crystal; system; method; remark; ZPVE correction to the permeation activation energy, Cl2 gas reference [eV]
one additional Cl atom incorporated in an amorphous W4N matrix; mean of the per-cell values; r2SCAN; "not checked against measurements; an unconverged hop may be higher; a learned potential made the glass"; 0.03